Hf3SSe5 in #157 was studied in MACE-MPA-0+D3(BJ) (machine-learned potential), where its heat of formation equals -1.44 eV/atom.
Within vdW-DF3-opt2, LiHg2GaSe4 in #82 is found to have a heat of formation of -0.51 eV/atom.
Within RPA@r²SCAN, Pb2SnS3 in #71 (started as Immm) (remark: doubtful: it includes the strain energy of another functional's geometry) is found to have a heat of formation of -0.63 eV/atom.
FrRb2TaTe4 in #112 (P222 order with 33% unlike pairs) was studied in GGA-PBEsol, where its heat of formation equals -0.70 eV/atom.
Within LDA, BaSrCl4 in #123 is found to have a heat of formation of -3.05 eV/atom.
Within mBEEF, V3C in #63 (remark: doubtful: it includes the strain energy of another functional's geometry) is found to have a heat of formation of -0.39 eV/atom.
Cd2CoPtN in P4/mmm was studied in WC (remark: doubtful: it includes the strain energy of another functional's geometry), where its heat of formation equals 0.18 eV/atom.
Within GGA-PBEsol, MgIr2Sn2 in #164 is found to have a heat of formation of -0.31 eV/atom.
Sb4Al3P6As in #160 was studied in r²SCAN, where its heat of formation equals -0.12 eV/atom.
C7H4BrNO in #4 was studied in rVV10, where its heat of formation equals -0.06 eV/atom.
TiTa2SnSe8 in #10 was studied in BEEF-vdW (remark: doubtful: it includes the strain energy of another functional's geometry), where its heat of formation equals -0.71 eV/atom.
Within r²SCAN, Fr2HfH6 in #164 is found to have a heat of formation of -0.17 eV/atom.
InGa2BAs4 in #115 was studied in MACE-MPA-0 (machine-learned potential), where its heat of formation equals -0.07 eV/atom.
PbCdS2 in #156 was studied in LDA, where its heat of formation equals -0.48 eV/atom.
Within rVV10, Bi4As2Te3 in #164 is found to have a heat of formation of -0.11 eV/atom.
Al3PAs2 in I-4m2 was studied in r²SCAN, where its heat of formation equals -0.67 eV/atom.
C22H15Cl2O6P in #1 was studied in PBEsol+D3(BJ) (remark: doubtful: it includes the strain energy of another functional's geometry), where its heat of formation equals -0.22 eV/atom.
In4AlP3As2 in Imm2 was studied in GGA-PBEsol, where its heat of formation equals -0.26 eV/atom.
Within rVV10, C10H16N2O3Te4 in #15 is found to have a heat of formation of -0.07 eV/atom.
Within LDA, VSTe in #24 is found to have a heat of formation of -0.31 eV/atom.
BaReF6 in R-3m was studied in AM05 (remark: doubtful: it includes the strain energy of another functional's geometry), where its heat of formation equals -2.67 eV/atom.
C10H6B2F4N4 in #12 was studied in LDA (remark: doubtful: it includes the strain energy of another functional's geometry), where its heat of formation equals -0.56 eV/atom.
AlSbSe in #11 was studied in LDA (remark: doubtful: it includes the strain energy of another functional's geometry), where its heat of formation equals -0.42 eV/atom.
MnFeRhGe in F-43m was studied in r²SCAN, where its heat of formation equals -0.23 eV/atom.